Calculated properties

r²SCAN-L predicts that KBr3 in #2 has a computed band gap of 1.66 eV.
DFT-PBEsol gives Au_Ag in Ag4Al in #12 (1/24 substitution) a substitution energy of -0.32 eV.
DFT-PBEsol gives FrZnAs in P-6m2 (remark: without LO-TO splitting) a top optical phonon of 227 cm-1.
hybrid DFT (HSE06) predicts that neutral V_N (site 6 of 6) in Sc3In2AlN6 in #6 (relative to the pure elements, supercell of 48 atoms) (remark: doubtful: it includes the strain energy of another functional's geometry) has a defect formation energy of 2.39 eV.
PBEsol+DMFT predicts that Zn_Fe in CaIrFeGe2 in #119 (1/5 substitution) has a largest lasting moment of a d shell in the paramagnet of 1.259 μB and a largest instantaneous moment of a d shell of 2.075 μB.
DFT (r2SCAN) predicts that Hg3ZnSe2Te2(11-20) in #160 (t_film = 6.6 Å) has an electron affinity of 4.20 eV.
DFT (LDA) predicts that In6PSb5(100) in #5 (t_film = 20.4 Å) has an electron affinity of 4.41 eV.
WC predicts that AlIn3SbTe3 in #71 has a density of states within about 0.4 eV of the Fermi level of 0.348 states/eV per atom.